Calculated properties

K₃AuGe₄ (Pmmn) / r2SCAN shifted to the HSE06 gap / 589 nm absorption coefficient due to k-conserving transitions: 30 per μm
cristobalite-type BPO₄ (I4̄), Cuᵢ defect / DD-RSH-CAM (remark: further charges may be stable) / trap level Et − Ev (1+/1-): 8.79 eV / trap depth Ec − Et (1+/1-): 3.63 eV
Zr₂PdPtCu₂Al₂ (P4̄m2) / r2SCAN / Vzz at the Pt nucleus: -0.50 ×10²¹ V/m² / asymmetry parameter η of the Pt EFG tensor: 0.00
LaIrPH (P4/nmm) / r2SCAN / Vzz at the Ir nucleus: -8.46 ×10²¹ V/m² / asymmetry parameter η of the Ir EFG tensor: 0.00